Calculations on tetragonal NiCo5Al2 (I4/mmm) with EAM (force field) yield a volume of 12.4 Å³/atom.

Calculations on tetragonal AlYO2S (P4mm) (biaxially strained by -1.2% in the (001) plane) with r2SCAN yield a volume of 14.3 Å³/atom.

Calculations on HfTa2W8 (C2/m) (-0.75% uniaxial strain along [001]) with PBEsol yield an electronic DOS in a window of about ±0.4 eV centered on the Fermi energy of 0.512 states/eV per atom, a strain energy Es of 0.770 meV/atom and a uniaxial normal stress (compression negative) of -2.080 GPa.

Calculations on orthorhombic InAl3Ru2Ag (Amm2) (biaxially strained by +3.6% in the (001) plane) with r2SCAN yield a theoretical energy band gap of 0.00 eV.